r2SCAN+rVV10 run on Cs2Cd2O3 (C2/m) finished: net magnetic moment μ = 0.0 μ_B/atom
r2SCAN meta-GGA run on Pd2BaSi (Pmmn) finished: net magnetic moment μ = 0.0 μ_B/atom